4H-carborundum in P63mc, fluorine–fluorine defect pair (F_C–F_i), lowest-energy configuration for each charge state by DFT-HSE06 (remark: not checked against measurements) => lowest of the three principal elastic dipole components, charge +1, Fermi level pinned to the VBM (positive = lattice dilation) 10.8 eV, middle eigenvalue of the elastic dipole tensor, charge state +1, E_F at the valence band maximum (positive for lattice expansion) 13.7 eV, most positive principal value of the elastic dipole tensor for charge state +1, Fermi level pinned at the VBM (positive for an expansive defect) 23.3 eV
aluminium nitride, yttrium–vacancy defect pair (Y_Al–V_Al), lowest-energy configuration for each charge state by DFT-HSE06 (remark: not checked against measurements) => lowest of the three principal elastic dipole components, charge -3, Fermi level pinned to the VBM (positive = lattice dilation) -10.2 eV, middle eigenvalue of the elastic dipole tensor, charge state -3, E_F at the valence band maximum (positive for lattice expansion) 41.6 eV, most positive principal value of the elastic dipole tensor for charge state -3, Fermi level pinned at the VBM (positive for an expansive defect) 43.4 eV
elemental silicon, tin–carbon defect pair (Sn_Si–C_i), lowest-energy configuration for each charge state by DFT-HSE06 => algebraically smallest eigenvalue of P_ij, the elastic dipole tensor, in the 0 charge state (positive if the crystal expands) 0.8 eV, middle principal value of the elastic dipole tensor P_ij at q = 0 (positive = expands the crystal) 11.6 eV, maximum eigenvalue of the elastic dipole tensor P_ij for q = 0 (positive = expansive) 22.9 eV
bixbyite indium sesquioxide in Ia-3, molybdenum replacing indium, lowest-energy configuration for each charge state by DD-r2SCAN (remark: the supercell may bias an open shell's anisotropy; not checked against measurements) => lowest of the three principal elastic dipole components, charge +1, Fermi level pinned to the VBM (positive = lattice dilation) -5.1 eV, middle eigenvalue of the elastic dipole tensor, charge state +1, E_F at the valence band maximum (positive for lattice expansion) -4.4 eV, most positive principal value of the elastic dipole tensor for charge state +1, Fermi level pinned at the VBM (positive for an expansive defect) -3.5 eV
alpha-quartz SiO2 in P3221, Hg on Si's site, in its lowest form at each charge by DFT-r2SCAN (remark: a doubtful state; depends on the cell's size; not checked against measurements) => algebraically smallest eigenvalue of P_ij, the elastic dipole tensor, in the 0 charge state (positive if the crystal expands) -7.8 eV, middle principal value of the elastic dipole tensor P_ij at q = 0 (positive = expands the crystal) 12.1 eV, maximum eigenvalue of the elastic dipole tensor P_ij for q = 0 (positive = expansive) 22.7 eV
diamond (carbon), nitrogen–hydrogen defect pair (N_C–H_i), lowest-energy configuration for each charge state by DFT-HSE06 => algebraically smallest eigenvalue of P_ij, the elastic dipole tensor, in the 0 charge state (positive if the crystal expands) -0.6 eV, middle principal value of the elastic dipole tensor P_ij at q = 0 (positive = expands the crystal) -0.6 eV, maximum eigenvalue of the elastic dipole tensor P_ij for q = 0 (positive = expansive) 41.4 eV
InGaZnO4 in P2/m, Mn on Ga's site, with its cations ordered, in its lowest form at each charge by DFT-r2SCAN (remark: the supercell may bias an open shell's anisotropy; not checked against measurements) => algebraically smallest eigenvalue of P_ij, the elastic dipole tensor, in the 0 charge state (positive if the crystal expands) -1.7 eV, middle principal value of the elastic dipole tensor P_ij at q = 0 (positive = expands the crystal) 2.1 eV, maximum eigenvalue of the elastic dipole tensor P_ij for q = 0 (positive = expansive) 3.1 eV
rutile SnO2 in P42/mnm, Mn on Sn's site, in its lowest form at each charge by DFT-HSE06 (remark: the supercell may bias an open shell's anisotropy; not checked against measurements) => algebraically smallest eigenvalue of P_ij, the elastic dipole tensor, in the 0 charge state (positive if the crystal expands) -14.5 eV, middle principal value of the elastic dipole tensor P_ij at q = 0 (positive = expands the crystal) -11.6 eV, maximum eigenvalue of the elastic dipole tensor P_ij for q = 0 (positive = expansive) -9.8 eV